First-principles data

Fe2OsP8Ru (space group C2/m) (uniaxially strained by -1% along [001]) was studied in PBEsol, where its energy relative to the unstrained cell equals 2.010 meV/atom and its uniaxial stress, positive in tension equals -4.804 GPa.
K2NiF4-type Ba2O4Zr (under biaxial strain of -3% in the (001) plane) was studied in PBEsol, where its energy relative to the unstrained cell equals 25.04 meV/atom and its mean in-plane stress, positive in tension equals -8.631 GPa.
Within PET-OMat-S (machine-learned potential), Al2In2P3Sb (space group Amm2) is found to have a volume of 26 Å³/atom.
Within r2SCAN+rVV10, Te6TiZr2 (space group R-3) is found to have a volume of 30 Å³/atom.
Ga4Se5S (space group Cm) was studied in r2SCAN+D3(BJ), where its volume equals 23 Å³/atom.
Co8Pd (space group I4/mmm) (under biaxial strain of +1% in the (001) plane) was studied in HSE06 (remark: doubtful: it relaxed to a cell whose proportions differ from the given one's by over 8%), where its volume equals 12 Å³/atom.
rocksalt InN was studied in r2SCAN+D3(BJ), where its calculated band gap equals 0.5 eV. In experiments on InN (phase not stated), the band gap is 0.7 eV (approximate, revised value).
Within HISS, Al3As2InN2 (space group P3m1) (with the lattice vectors of GaAl3N2As2) is found to have a density of states within about 0.2 eV of the Fermi level of 0.027 states/eV per atom.
Ac4N2O2Se (space group C2/m) was studied in TM (remark: doubtful: the cell and its end members may not have kept one structure), where its energy of mixing from Ac4N2O3 and Ac4N2Se3 in the C2/m structure equals 73.08 meV/atom.
Se2TeZn3 (space group Imm2) was studied in HSE06, where its formation energy equals -0.8 eV/atom.
Within PET-OMAD-S (machine-learned potential), K5AuI3Br (space group Cm) is found to have a bulk modulus of 12 GPa.
Within PBEsol, CrN2Ti (space group P4/mmm) is found to have a magnetic moment of 0.6 μB/atom.
Be2CdS4Zn (space group Pc) (with the lattice vectors of Be2ZnCdSe4) was studied in HSE06, where its mean distance to the nearest neighbour equals 2.298 Å and its mean distance from the S site to its 4 nearest neighbours equals 2.401 Å.
Pt5Rh (space group C2/m) (uniaxially strained by +3.6% along [100]) was studied in r2SCAN, where its lattice constant a equals 12.51 Å, its lattice constant b equals 2.736 Å, its lattice constant c equals 5.484 Å, its density equals 19.67 g/cm³, its mean distance to the nearest neighbour equals 2.723 Å and its shortest distance from Pt to its first shell of neighbours equals 2.717 Å.
Within vdW-DF3-opt1, ordered ZnSe0.75Te0.25 (space group I-42m) is found to have a volume of 24 Å³/atom.
C4PtSi4Sn (space group P3m1) (under biaxial strain of +1% in the (11-20) plane) was studied in r2SCAN, where its density of states within about 0.2 eV of the Fermi level equals 0.134 states/eV per atom, its energy relative to the unstrained cell equals 3.110 meV/atom and its mean in-plane stress, positive in tension equals 4.020 GPa.